Computed values

monoclinic HfO2 (P21/c), C on O's site, on the O site with 4 Hf neighbours at a mean 2.20 Å, net spin 1 μB at charge -1 and 0 μB at charge -2 by DD-r2SCAN (remark: one charge is never the lowest (negative U); the host also self-traps holes; from an extrapolated curve; such barriers missed their lab check, and real ones can be far lower) → classical capture barrier from the configuration-coordinate curves (hole capture at charge -2) 1.83 eV
4H-silicon carbide (P6_3mc, hexagonal), Co_{i}, total magnetization (μB): 1 for q = 0, 0 for q = -1 by r2SCAN (remark: one charge is never the lowest (negative U); from an extrapolated curve; such barriers missed their lab check, and real ones can be far lower) → classical capture barrier from the configuration-coordinate curves (hole capture at charge -1) 0.99 eV